First-principles data

We ran DD-PBE0 on HSE06 geometries on Ga on Si's site next to interstitial Cr in diamond cubic Si (Fd-3m) (charge 0, spin 5/2, about C3v symmetry, nucleus: Cr with 9 Si at 2.50 to 2.76 Å and 1 Ga at 2.51 Å, part of the defect and with the most spin) (remark: transition-metal guests' couplings missed their lab check; the orbital term is left out, and may be large) and found that its ⁵³Cr isotropic hyperfine parameter a is 14.9 MHz and its ⁵³Cr dipolar hyperfine coupling A_dip (A∥ = A_iso + 2A_dip) is -0.04 MHz.
When Cr on Ti's site in tetragonal SrTiO3 (I4/mcm) (charge +1, spin 1/2, about C1 symmetry, nucleus: Cr with 6 O at 1.75 to 2.11 Å, part of the defect and with the most spin) is calculated with HSE06 (remark: transition-metal guests' couplings missed their lab check; some of the distortion may be the host's own; the orbital term is left out, and may be large), the ⁵³Cr isotropic hyperfine parameter a is 28.3 MHz and the ⁵³Cr dipolar hyperfine coupling A_dip (A∥ = A_iso + 2A_dip) is 26.3 MHz.
When Cr(Zr) in baddeleyite (zirconium(IV) oxide) (charge -1, spin 3/2, about C1 symmetry, nucleus: Cr with 6 O at 1.93 to 2.23 Å, part of the defect and with the most spin) is calculated with r2SCAN on HSE06 geometries (remark: transition-metal guests' couplings missed their lab check; the orbital term is left out, and may be large; in a test radical the isotropic part was over 25% off the all-electron value), the ⁵³Cr isotropic hyperfine parameter a is 28.9 MHz and the ⁵³Cr dipolar hyperfine coupling A_dip (A∥ = A_iso + 2A_dip) is -1.01 MHz.
When Cr(Ga) in GaAs (gallium monoarsenide) (charge 0, spin 3/2, about C3v symmetry, nucleus: Cr with 4 As at 2.46 to 2.47 Å, part of the defect and with the most spin) is calculated with HSE06 (remark: transition-metal guests' couplings missed their lab check; the orbital term is left out, and may be large), the ⁵³Cr isotropic hyperfine parameter a is 13.1 MHz and the ⁵³Cr dipolar hyperfine coupling A_dip (A∥ = A_iso + 2A_dip) is -4.09 MHz.
When Cr(Ti) in anatase (titanium(IV) oxide) (charge +1, spin 1/2, about Cs symmetry, nucleus: Cr with 6 O at 1.63 to 2.07 Å, part of the defect and with the most spin) is calculated with HSE06 (remark: transition-metal guests' couplings missed their lab check; the orbital term is left out, and may be large), the ⁵³Cr isotropic hyperfine parameter a is 30.8 MHz and the ⁵³Cr dipolar hyperfine coupling A_dip (A∥ = A_iso + 2A_dip) is 27.3 MHz.
We ran PBEsol on HSE06 geometries on Cr(Sn) in rutile tin(IV) oxide (charge +1, spin 1/2, about D2h symmetry, nucleus: Cr with 6 O at 1.89 to 1.90 Å, part of the defect and with the most spin) (remark: transition-metal guests' couplings missed their lab check; the ground state is unsure; the orbital term is left out, and may be large) and found that its ⁵³Cr isotropic hyperfine parameter a is 27.2 MHz and its ⁵³Cr dipolar hyperfine coupling A_dip (A∥ = A_iso + 2A_dip) is 24.0 MHz.
We ran PBEsol on HSE06 geometries on Cr(Mg) in MgO (magnesium monoxide) (charge +1, spin 3/2, about Oh symmetry, nucleus: Cr with 6 O at 2.02 Å, part of the defect and with the most spin) (remark: transition-metal guests' couplings missed their lab check; the orbital term is left out, and may be large) and found that its ⁵³Cr isotropic hyperfine parameter a is 27.7 MHz and its ⁵³Cr dipolar hyperfine coupling A_dip (A∥ = A_iso + 2A_dip) is 0.00 MHz.